{"formula": "reaction Ru(dmbd)(CO)3* → Ru(CO)3* + dmbd* on Ru(10-15)", "case": "dmbd: 2,3-dimethylbutadiene", "xc": "harmonic transition-state theory on RPBE//rev-vdW-DF2", "remark": "the path may rise further; it probably has a faster way to split; only an estimate, as no saddle converged", "log₁₀ of the forward rate constant k_f (s⁻¹) at 200 °C": 3.3, "log₁₀ of the forward rate constant k_f (s⁻¹) at 300 °C": 5.2, "log₁₀ of the forward rate constant k_f (s⁻¹) at 400 °C": 6.5, "base-10 logarithm of the per-site reverse rate constant in s⁻¹ at 300 °C and unit coverages": -14.0, "log10 of the reaction probability per incident gas molecule at 300 °C": -3.6}
{"formula": "elementary step cyclo[C(CH₂CH₂)CHCHCHCH]* + O* -> cyclo[C(CHCH₂)CHCHCHCH]* + OH* on the Mo(110) surface", "xc": "harmonic transition-state theory on RPBE//rev-vdW-DF2", "log10(k_f/s⁻¹) at 200 °C, per site at unit coverages": 1.5, "log10(k_f/s⁻¹) at 300 °C, per site at unit coverages": 3.6, "log10(k_f/s⁻¹) at 400 °C, per site at unit coverages": 5.1, "base-10 logarithm of the per-site reverse rate constant in s⁻¹ at 300 °C and unit coverages": 6.0}